{"formula": "3C-SiC", "case": "vacancy-mediated phosphorus diffusion on the silicon sublattice, +1 charge state", "xc": "RPA+ on HSE06's orbitals", "remark": "In r2SCAN the search met a form with two or more host atoms on other elements' sites, 3.4 eV under the path's top; The program warned of excitonic_instability at the lowest form or on the highest hop, so an electronic state may not be the lowest; At the highest saddle the closed shell isn't the lowest electronic state; If the spin changes on the way, to 2 unpaired electrons, the barrier in r2SCAN could be as low as 5.68 eV; If the spin changes on the way, to 2 unpaired electrons, the barrier in HSE06 could be as low as 6.40 eV; HSE06's gap at that k-point is only 0.21 eV in one structure, and the RPA is unsure at small gaps; HSE06's own value at that k-point differs by 0.35 eV from that with the cell's usual sampling, so the defect's levels disperse or its state differs; The program warned of excitonic_instability and gap_may_close; this method missed its lab check", "barrier to long-range migration in 3D [eV]": 6.57}
{"formula": "diamond-cubic Si", "sg": "Fd-3m", "case": "Al_i diffusion, +1 charge state", "xc": "r2SCAN meta-GGA", "migration energy along at least the [1 0 -1] direction [eV]": 1.31}
{"formula": "corundum Al2O3", "case": "Ge_i diffusion, neutral", "xc": "r2SCAN meta-GGA", "remark": "this method missed its lab check", "migration barrier in the (0 0 1) plane [eV]": 1.99}
{"formula": "tetragonal Hg2Cd3SeS4", "sg": "I-4m2", "case": "Cd_i diffusion, ion charge: 2, path: the easiest", "xc": "r2SCAN+rVV10 on a learned potential's paths", "migration energy barrier [eV]": 0.36}
{"formula": "rutile GeO2", "sg": "P4_2/mnm", "case": "vacancy-mediated zirconium diffusion on the germanium sublattice, -4 charge state", "xc": "r2SCAN meta-GGA", "E_mig along [1 1 0] [eV]": 3.17, "highest solute-jump saddle-point energy Esp [eV]": 3.12, "upper bound to the energy barrier for migration in three dimensions [eV]": 3.25}
{"formula": "rock-salt MgO", "case": "Ti_i diffusion, +4 charge state", "xc": "HSE06 hybrid DFT", "remark": "In r2SCAN another form that isn't compact lies up to 0.3 eV below the one that the barrier counts from; this method missed its lab check", "barrier to long-range migration in 3D [eV]": 2.43}
{"formula": "GaN", "sg": "P63mc", "case": "Mo migration by the interstitial mechanism, wurtzite, charge +3, unpaired electrons: 3", "xc": "HSE06 hybrid DFT", "remark": "If the spin changes on the way, to 1 unpaired electrons, the barrier in r2SCAN could be as low as 1.70 eV; If the spin changes on the way, to 1 unpaired electrons, the barrier in HSE06 could be as low as 1.93 eV", "migration barrier in the (0 0 1) plane [eV]": 2.05}
{"formula": "β-Ga2O3", "case": "He_i diffusion, neutral", "xc": "RPA+ on r2SCAN's orbitals", "remark": "this method missed its lab check", "migration energy Em parallel to [0 1 0] [eV]": 0.61}